Computed values

Within r2SCAN+U, with Tb³⁺ and U = 5 eV, orthorhombic LiTbO₂ (space group Pnma, orthorhombic) (U: 5, valence: 3) is found to have a band gap with the 4f electrons by r2SCAN+U of 4.92 eV.
Within r²SCAN, hexagonal SrZnOSe (space group P6₃mc, hexagonal) (temperature: 600, carriers: holes, doping: 19) is found to have a mobility of holes at 600 K by AMSET along the second-best axis of 5 cm²/(V s), a rate at which polar phonons scatter holes in the pure crystal at 600 K of 392.1 per ps, a mobility with 10¹⁹ holes per cm³ at 600 K by AMSET of 4 cm²/(V s), a conductivity with 10¹⁹ holes per cm³ at 600 K by AMSET of 6 S/cm, a peak power factor with holes at 600 K by AMSET along the best axis of 6.2 μW/(cm K²) and a peak figure of merit with holes at 600 K for an assumed lattice of 0.22.